{"compound": "metal-ferroelectric-metal stack of (001)-oriented P4mm PbTiO3 and Pt(001) electrodes at zero bias", "system": "17 cation planes thick, ending in PbO, fcc Pt strained to fit the film, abrupt single-domain model, with Sr in place of all the outermost cations at its top interface, polarized toward the top interface", "method": "r2SCAN+rVV10", "remark": "the same calculation in HSE06 missed its lab check; carriers spilled into the film in r2SCAN+rVV10, so barriers and fields reflect a pinned band edge, not the interface", "electron barrier (interface that the polarization points away from) [eV]": 1.13, "electron barrier (interface that the polarization points toward) [eV]": -0.30, "hole barrier (interface that the polarization points away from) [eV]": 0.85, "hole barrier (interface that the polarization points toward) [eV]": 2.29}
{"compound": "a shorted capacitor of wurtzite Al0.67Sc0.33N (0001) between Ti-ended TiN(111) electrodes", "system": "8 cation planes thick, ordered alloy with zigzag chains of the rarer cation, rock-salt TiN strained to fit the film, abrupt single-domain model, with 1 N added for each outermost cation at its top interface, polarized toward the top interface", "method": "HSE06 band edges on the r2SCAN+rVV10 line-up", "remark": "this method missed its lab check; the electrode is strained by up to 5.6%", "electron barrier (interface that the polarization points away from) [eV]": 1.00, "electron barrier (interface that the polarization points toward) [eV]": 2.38, "hole barrier (interface that the polarization points away from) [eV]": 3.30, "hole barrier (interface that the polarization points toward) [eV]": 1.91}
{"compound": "a shorted capacitor of wurtzite AlN (0001) between Nb-ended NbN(111) electrodes", "system": "8 cation planes thick, rock-salt NbN strained to fit the film, abrupt single-domain model", "method": "LDA on r2SCAN+rVV10 geometries", "remark": "the same calculation in HSE06 missed its lab check; an electrode reconstructed", "electron barrier (interface that the polarization points away from) [eV]": 2.43, "electron barrier (interface that the polarization points toward) [eV]": 1.93, "hole barrier (interface that the polarization points away from) [eV]": 1.88, "hole barrier (interface that the polarization points toward) [eV]": 2.38}
{"compound": "a shorted capacitor of wurtzite AlN (0001) between RuAl(110) electrodes", "system": "8 cation planes thick, CsCl-type RuAl strained to fit the film, abrupt single-domain model", "method": "HSE06 band edges on the r2SCAN+rVV10 line-up", "remark": "this method missed its lab check; the electrode is strained by up to 6.2%; an electrode reconstructed", "electron barrier (interface that the polarization points away from) [eV]": 2.75, "electron barrier (interface that the polarization points toward) [eV]": 3.10, "hole barrier (interface that the polarization points away from) [eV]": 2.93, "hole barrier (interface that the polarization points toward) [eV]": 2.58}
{"compound": "(001)-oriented SrRuO3/P4mm-PbTiO3/SrRuO3 heterostructure with SrO-terminated electrodes under short-circuit boundary conditions", "system": "17 cation planes thick, ending in TiO2, cubic perovskite SrRuO3 strained to fit the film, abrupt single-domain model, with Hf in place of all the outermost cations at its top interface, polarized toward the top interface", "method": "PBEsol on r2SCAN+rVV10 geometries", "remark": "the same calculation in HSE06 missed its lab check; sensitive to spin; a band edge is near the Fermi level in r2SCAN+rVV10, so carriers may spill into the film", "electron barrier (interface that the polarization points away from) [eV]": 1.30, "electron barrier (interface that the polarization points toward) [eV]": -0.08, "hole barrier (interface that the polarization points away from) [eV]": 0.31, "hole barrier (interface that the polarization points toward) [eV]": 1.69}
{"compound": "zero-bias MIM junction of FE Hf0.5Zr0.5O2(001) (Pca2_1) with Mo(111) on both sides", "system": "8 cation layers thick, ordered alloy, bcc Mo strained to match the film, abrupt interfaces, single domain, polarization referenced to cubic fluorite", "method": "RPBE on r2SCAN+rVV10 geometries", "remark": "the same calculation in HSE06 missed its lab check; the electrode is strained by up to 6.3%; an electrode reconstructed", "electron barrier (interface that the polarization points away from) [eV]": 1.23, "electron barrier (interface that the polarization points toward) [eV]": 1.97, "hole barrier (interface that the polarization points away from) [eV]": 2.94, "hole barrier (interface that the polarization points toward) [eV]": 2.21}
{"compound": "a shorted capacitor of wurtzite Al0.67Sc0.33N (0001) between Al(111) electrodes", "system": "8 cation planes thick, ordered alloy with zigzag chains of the rarer cation, fcc Al strained to fit the film, abrupt single-domain model, with 1 N removed and 1 O added for each outermost cation at its top interface, polarized away from the top interface", "method": "PBEsol on r2SCAN+rVV10 geometries", "remark": "the same calculation in HSE06 missed its lab check", "electron barrier (interface that the polarization points away from) [eV]": 0.40, "electron barrier (interface that the polarization points toward) [eV]": 0.86, "hole barrier (interface that the polarization points away from) [eV]": 2.51, "hole barrier (interface that the polarization points toward) [eV]": 2.06}
{"compound": "shorted MIM capacitor with a wurtzite AlN(0001) layer and SrNbO3(001) electrodes (SrO termination)", "system": "8-cation-layer film, SrNbO3 (cubic perovskite) strained to the film lattice, abrupt monodomain model", "method": "PBEsol with a finer k-mesh on r2SCAN+rVV10 geometries", "remark": "the same calculation in HSE06 missed its lab check; the electrode is strained by up to 5.7%; an electrode reconstructed; sensitive to spin", "electron barrier (interface that the polarization points away from) [eV]": 3.39, "electron barrier (interface that the polarization points toward) [eV]": 0.46, "hole barrier (interface that the polarization points away from) [eV]": 0.73, "hole barrier (interface that the polarization points toward) [eV]": 3.65}
{"compound": "a shorted capacitor of wurtzite Al0.86Sc0.14N (0001) between Ru(0001) electrodes", "system": "8 cation planes thick, ordered alloy with zigzag chains of the rarer cation, hcp Ru strained to fit the film, abrupt single-domain model", "method": "RPBE on r2SCAN+rVV10 geometries", "remark": "the same calculation in HSE06 missed its lab check", "electron barrier (interface that the polarization points away from) [eV]": 1.70, "electron barrier (interface that the polarization points toward) [eV]": 2.01, "hole barrier (interface that the polarization points away from) [eV]": 1.82, "hole barrier (interface that the polarization points toward) [eV]": 1.51}
{"compound": "zero-bias MIM junction of FE ZrO2(001) (Pca2_1) with Re(0001) on both sides", "system": "thickness 8 cation layers, hcp-Re strained to the film's in-plane lattice, single domain, abrupt interfaces, cubic fluorite as the polarization reference", "method": "RPBE on r2SCAN+rVV10 geometries", "remark": "the same calculation in HSE06 missed its lab check; the electrode is strained by up to 6.0%", "electron barrier (interface that the polarization points away from) [eV]": 1.33, "electron barrier (interface that the polarization points toward) [eV]": 1.88, "hole barrier (interface that the polarization points away from) [eV]": 2.64, "hole barrier (interface that the polarization points toward) [eV]": 2.09}
{"compound": "a shorted capacitor of wurtzite AlN (0001) between Pd(110) electrodes", "system": "8 cation planes thick, fcc Pd strained to fit the film, abrupt single-domain model", "method": "PBEsol on r2SCAN+rVV10 geometries", "remark": "the same calculation in HSE06 missed its lab check", "electron barrier (interface that the polarization points away from) [eV]": 3.28, "electron barrier (interface that the polarization points toward) [eV]": 2.46, "hole barrier (interface that the polarization points away from) [eV]": 0.92, "hole barrier (interface that the polarization points toward) [eV]": 1.73}
{"compound": "a shorted capacitor of polar (Pca21) Hf0.5Zr0.5O2 (111) between Rh(111) electrodes", "system": "6 cation planes thick, ordered alloy, fcc Rh strained to fit the film, abrupt single-domain model, polarization counted from cubic fluorite", "method": "PBEsol with a finer k-mesh on r2SCAN+rVV10 geometries", "remark": "the same calculation in HSE06 missed its lab check", "electron barrier (interface that the polarization points away from) [eV]": 1.79, "electron barrier (interface that the polarization points toward) [eV]": 1.88, "hole barrier (interface that the polarization points away from) [eV]": 2.23, "hole barrier (interface that the polarization points toward) [eV]": 2.14}
{"compound": "zero-bias MIM junction of FE Hf0.5Zr0.5O2(111) (Pca2_1) with Ru(0001) on both sides", "system": "6 cation planes thick, ordered alloy, hcp Ru strained to fit the film, abrupt single-domain model, polarization counted from cubic fluorite, with 1 O added for each outermost cation at its top interface, polarized toward the top interface", "method": "RPBE on r2SCAN+rVV10 geometries", "remark": "the same calculation in HSE06 missed its lab check", "electron barrier (interface that the polarization points away from) [eV]": 1.69, "electron barrier (interface that the polarization points toward) [eV]": 2.37, "hole barrier (interface that the polarization points away from) [eV]": 2.46, "hole barrier (interface that the polarization points toward) [eV]": 1.77}
{"compound": "shorted MIM capacitor with a wurtzite AlN(0001) layer and SrVO3(001) electrodes (VO2 termination)", "system": "8-cation-layer film, SrVO3 (cubic perovskite) strained to the film lattice, abrupt monodomain model", "method": "HSE06 band edges on the r2SCAN+rVV10 line-up", "remark": "this method missed its lab check; an electrode reconstructed; sensitive to spin", "electron barrier (interface that the polarization points away from) [eV]": 3.54, "electron barrier (interface that the polarization points toward) [eV]": 1.92, "hole barrier (interface that the polarization points away from) [eV]": 2.09, "hole barrier (interface that the polarization points toward) [eV]": 3.71}
{"compound": "zero-bias (short-circuit) FE-Hf0.5Zr0.5O2(001) (Pca2_1) capacitor with two NiO2-terminated LaNiO3(001) contacts", "system": "8 cation planes thick, ordered alloy, cubic perovskite LaNiO3 strained to fit the film, abrupt single-domain model, polarization counted from cubic fluorite", "method": "HSE06 band edges on the r2SCAN+rVV10 line-up", "remark": "this method missed its lab check; the electrode is strained by up to 6.2%; an electrode reconstructed; a band edge is near the Fermi level in r2SCAN+rVV10, so carriers may spill into the film", "electron barrier (interface that the polarization points away from) [eV]": 5.02, "electron barrier (interface that the polarization points toward) [eV]": 4.63, "hole barrier (interface that the polarization points away from) [eV]": 0.74, "hole barrier (interface that the polarization points toward) [eV]": 1.14}
{"compound": "a shorted capacitor of polar (Pca21) ZrO2 (001) between Ta-ended TaN(111) electrodes", "system": "8 cation planes thick, rock-salt TaN strained to fit the film, abrupt single-domain model, polarization counted from cubic fluorite", "method": "RPBE on r2SCAN+rVV10 geometries", "remark": "the same calculation in HSE06 missed its lab check; an electrode reconstructed", "electron barrier (interface that the polarization points away from) [eV]": 0.76, "electron barrier (interface that the polarization points toward) [eV]": 1.30, "hole barrier (interface that the polarization points away from) [eV]": 3.20, "hole barrier (interface that the polarization points toward) [eV]": 2.66}
{"compound": "Pt(111)/w-Al0.67Sc0.33N(0001)/Pt(111) capacitor in short circuit", "system": "8 cation planes thick, ordered alloy with zigzag chains of the rarer cation, at +1% biaxial strain, fcc Pt strained to fit the film, abrupt single-domain model", "method": "LDA on r2SCAN+rVV10 geometries", "remark": "the same calculation in HSE06 missed its lab check", "electron barrier (interface that the polarization points away from) [eV]": 1.40, "electron barrier (interface that the polarization points toward) [eV]": 1.57, "hole barrier (interface that the polarization points away from) [eV]": 1.15, "hole barrier (interface that the polarization points toward) [eV]": 0.98}
{"compound": "(001)-oriented SrRuO3/P4mm-BaTiO3/SrRuO3 heterostructure with RuO2-terminated electrodes under short-circuit boundary conditions", "system": "9 cation planes thick, ending in BaO, cubic perovskite SrRuO3 strained to fit the film, abrupt single-domain model, polarity named as it started", "method": "PBEsol on r2SCAN+rVV10 geometries", "remark": "the same calculation in HSE06 missed its lab check; the film is so thin that its interfaces distort its middle; the film lost most of its polarization as it relaxed", "electron barrier (interface that the polarization points away from) [eV]": 0.46, "electron barrier (interface that the polarization points toward) [eV]": 0.40, "hole barrier (interface that the polarization points away from) [eV]": 1.32, "hole barrier (interface that the polarization points toward) [eV]": 1.38}
{"compound": "a shorted capacitor of polar (Pca21) Hf0.5Zr0.5O2 (001) between N-ended NbN(111) electrodes", "system": "8 cation planes thick, ordered alloy, rock-salt NbN strained to fit the film, abrupt single-domain model, polarization counted from cubic fluorite", "method": "PBEsol on r2SCAN+rVV10 geometries", "remark": "the same calculation in HSE06 missed its lab check; an electrode reconstructed", "electron barrier (interface that the polarization points away from) [eV]": 1.82, "electron barrier (interface that the polarization points toward) [eV]": 3.10, "hole barrier (interface that the polarization points away from) [eV]": 2.30, "hole barrier (interface that the polarization points toward) [eV]": 1.02}
{"compound": "a shorted capacitor of wurtzite Al0.67Sc0.33N (0001) between Zr-ended ZrN(111) electrodes", "system": "8 cation planes thick, ordered alloy with zigzag chains of the rarer cation, rock-salt ZrN strained to fit the film, abrupt single-domain model", "method": "TASK on r2SCAN+rVV10 geometries", "remark": "the same calculation in HSE06 missed its lab check", "electron barrier (interface that the polarization points away from) [eV]": 1.06, "electron barrier (interface that the polarization points toward) [eV]": 0.63, "hole barrier (interface that the polarization points away from) [eV]": 2.79, "hole barrier (interface that the polarization points toward) [eV]": 3.22}
{"compound": "a shorted capacitor of tetragonal (P4mm) PbTiO3 (001) between VN(001) electrodes", "system": "17 cation planes thick, ending in PbO, rock-salt VN strained to fit the film, abrupt single-domain model", "method": "PBEsol with a finer k-mesh on r2SCAN+rVV10 geometries", "remark": "the same calculation in HSE06 missed its lab check; the electrode is strained by up to 5.3%; carriers spilled into the film in r2SCAN+rVV10, so barriers and fields reflect a pinned band edge, not the interface", "electron barrier (interface that the polarization points away from) [eV]": -0.06, "electron barrier (interface that the polarization points toward) [eV]": 0.01, "hole barrier (interface that the polarization points away from) [eV]": 1.77, "hole barrier (interface that the polarization points toward) [eV]": 1.70}
{"compound": "short-circuited RhAl/KNbO3/RhAl (001) heterostructure with Rh-terminated RhAl and with KNbO3 in the tetragonal P4mm phase", "system": "thickness 17 cation planes, terminated by NbO2, RhAl in the CsCl structure strained to match the ferroelectric, abrupt junctions, single-domain state", "method": "PBEsol with a finer k-mesh on r2SCAN+rVV10 geometries", "remark": "the same calculation in HSE06 missed its lab check; the electrode is strained by up to 5.6%; sensitive to the k-mesh; carriers spilled into the film in r2SCAN+rVV10, so barriers and fields reflect a pinned band edge, not the interface", "electron barrier (interface that the polarization points away from) [eV]": 0.02, "electron barrier (interface that the polarization points toward) [eV]": -0.40, "hole barrier (interface that the polarization points away from) [eV]": 1.53, "hole barrier (interface that the polarization points toward) [eV]": 1.95}
{"compound": "a shorted capacitor of wurtzite AlN (0001) between Ti-ended TiN(111) electrodes", "system": "8 cation planes thick, rock-salt TiN strained to fit the film, abrupt single-domain model", "method": "RPBE on r2SCAN+rVV10 geometries", "remark": "the same calculation in HSE06 missed its lab check; sensitive to spin", "electron barrier (interface that the polarization points away from) [eV]": 1.85, "electron barrier (interface that the polarization points toward) [eV]": 2.17, "hole barrier (interface that the polarization points away from) [eV]": 2.50, "hole barrier (interface that the polarization points toward) [eV]": 2.18}
{"compound": "wurtzite GaN(0001) capacitor with shorted CoAl(110) electrodes", "system": "8-cation-plane slab, CoAl in the CsCl structure epitaxially strained to the slab, atomically abrupt contacts, no domain walls", "method": "r2SCAN+rVV10", "remark": "the same calculation in HSE06 missed its lab check; sensitive to spin; in GaN, electron barriers came out too high and hole barriers too low", "electron barrier (interface that the polarization points away from) [eV]": 0.59, "electron barrier (interface that the polarization points toward) [eV]": 1.45, "hole barrier (interface that the polarization points away from) [eV]": 1.71, "hole barrier (interface that the polarization points toward) [eV]": 0.86}
{"compound": "a shorted capacitor of wurtzite AlN (0001) between SrO-ended SrMoO3(001) electrodes", "system": "8 cation planes thick, cubic perovskite SrMoO3 strained to fit the film, single domain", "method": "TASK on r2SCAN+rVV10 geometries", "remark": "the same calculation in HSE06 missed its lab check; an electrode reconstructed; an interface reacted; sensitive to spin", "electron barrier (interface that the polarization points away from) [eV]": 5.03, "electron barrier (interface that the polarization points toward) [eV]": 1.12, "hole barrier (interface that the polarization points away from) [eV]": 0.85, "hole barrier (interface that the polarization points toward) [eV]": 4.76}
{"compound": "shorted FeCAP made of (001)-oriented Pca21 Hf0.5Zr0.5O2 and (111)-oriented, titanium-terminated TiN electrodes", "system": "ordered alloy slab spanning 8 cation planes, NaCl-structure TiN constrained to the film's in-plane lattice, one domain, abrupt interfaces, 1/2 extra fluorine per outermost cation at the top interface, P referenced to cubic fluorite and pointing at that interface", "method": "PBEsol with a finer k-mesh on r2SCAN+rVV10 geometries", "remark": "the same calculation in HSE06 missed its lab check; sensitive to spin", "electron barrier (interface that the polarization points away from) [eV]": 0.77, "electron barrier (interface that the polarization points toward) [eV]": 0.63, "hole barrier (interface that the polarization points away from) [eV]": 3.28, "hole barrier (interface that the polarization points toward) [eV]": 3.42}
{"compound": "(001)-oriented SrVO3/P4mm-PbZr0.5Ti0.5O3/SrVO3 heterostructure with VO2-terminated electrodes under short-circuit boundary conditions", "system": "17 cation planes thick, ending in PbO, ordered alloy, cubic perovskite SrVO3 strained to fit the film, abrupt single-domain model", "method": "spin-polarized r2SCAN+rVV10 on geometries relaxed without spin", "remark": "the same calculation in HSE06 missed its lab check; sensitive to spin; a band edge is near the Fermi level in r2SCAN+rVV10, so carriers may spill into the film", "electron barrier (interface that the polarization points away from) [eV]": 1.56, "electron barrier (interface that the polarization points toward) [eV]": 0.49, "hole barrier (interface that the polarization points away from) [eV]": 1.25, "hole barrier (interface that the polarization points toward) [eV]": 2.32}
{"compound": "a shorted capacitor of tetragonal (P4mm) BaTiO3 (001) between Pd(001) electrodes", "system": "16 cation planes thick, ending in TiO2 below and BaO above, fcc Pd strained to fit the film, abrupt single-domain model, polarized toward the top interface", "method": "TASK on r2SCAN+rVV10 geometries", "remark": "the same calculation in HSE06 missed its lab check", "electron barrier (interface that the polarization points away from) [eV]": 0.74, "electron barrier (interface that the polarization points toward) [eV]": 0.84, "hole barrier (interface that the polarization points away from) [eV]": 1.89, "hole barrier (interface that the polarization points toward) [eV]": 1.79}
{"compound": "shorted thin-film capacitor of wurtzite-structured Al0.75Sc0.25N(0001) with Zr-terminated ZrN(111) as top and bottom electrodes", "system": "8-cation-layer film, minority cations ordered in zigzag chains, NaCl-type ZrN electrodes strained to the film's lattice, monodomain, sharp interfaces", "method": "TASK on r2SCAN+rVV10 geometries", "remark": "the same calculation in HSE06 missed its lab check; a band edge is near the Fermi level in r2SCAN+rVV10, so carriers may spill into the film", "electron barrier (interface that the polarization points away from) [eV]": 0.38, "electron barrier (interface that the polarization points toward) [eV]": 1.77, "hole barrier (interface that the polarization points away from) [eV]": 4.51, "hole barrier (interface that the polarization points toward) [eV]": 3.13}
{"compound": "V(001)/w-Al0.67Sc0.33N(0001)/V(001) capacitor in short circuit", "system": "8 cation planes thick, ordered alloy with zigzag chains of the rarer cation, bcc V strained to fit the film, single domain", "method": "PBEsol with a finer k-mesh on r2SCAN+rVV10 geometries", "remark": "the same calculation in HSE06 missed its lab check; the electrode is strained by up to 5.4%; an interface reacted; a band edge is near the Fermi level in r2SCAN+rVV10, so carriers may spill into the film", "electron barrier (interface that the polarization points away from) [eV]": 0.82, "electron barrier (interface that the polarization points toward) [eV]": 0.09, "hole barrier (interface that the polarization points away from) [eV]": 1.81, "hole barrier (interface that the polarization points toward) [eV]": 2.53}
{"compound": "Pd(111)/w-Al0.67Sc0.33N(0001)/Pd(111) capacitor in short circuit", "system": "8 cation layers thick, ordered alloy with minority cations in zigzag chains, fcc Pd strained to match the film, abrupt interfaces, single domain", "method": "LDA on r2SCAN+rVV10 geometries", "remark": "the same calculation in HSE06 missed its lab check", "electron barrier (interface that the polarization points away from) [eV]": 1.68, "electron barrier (interface that the polarization points toward) [eV]": 1.43, "hole barrier (interface that the polarization points away from) [eV]": 1.02, "hole barrier (interface that the polarization points toward) [eV]": 1.26}
{"compound": "shorted FeCAP made of (001)-oriented Pca21 ZrO2 and (111)-oriented, tantalum-terminated TaC electrodes", "system": "abrupt monodomain MFM stack, ferroelectric of 8 cation layers, rs-TaC strained to its lattice, P with respect to cubic fluorite", "method": "spin-polarized r2SCAN+rVV10 on geometries relaxed without spin", "remark": "the same calculation in HSE06 missed its lab check", "electron barrier (interface that the polarization points away from) [eV]": 0.91, "electron barrier (interface that the polarization points toward) [eV]": 1.51, "hole barrier (interface that the polarization points away from) [eV]": 3.52, "hole barrier (interface that the polarization points toward) [eV]": 2.92}